r²SCAN shifted to the HSE06 gap gives NaPbB<sub>5</sub>O<sub>9</sub> in P2<sub>1</sub>/c a refractive index at 589 nm normal to the ab plane of 1.69, a n<sub>b</sub>(589 nm) of 1.73 and a refractive index at 589 nm for light polarized along a of 1.73.